RPBE on r²SCAN geometries gives Al diffusion by exchange with a vacancy in molybdenum monocarbide (space group P-6m2, no. 187) (C sublattice, paired with V_C, rich limits at the elemental references or the onset of spontaneous vacancy formation, other compounds not considered) (remark: the same calculation in r2SCAN missed its lab check; an upper bound; diffusion in real samples may be far faster) an activation energy of diffusion with equilibrium vacancies, Mo-rich of 3.31 eV and an activation energy of diffusion with equilibrium vacancies, C-rich of 3.68 eV.

ωB97X-D3(BJ) predicts that gaseous Co(C2H4)2⁺ (triplet, cation of: bis(ethylene)cobalt) has a ZPE correction of 2.915 eV.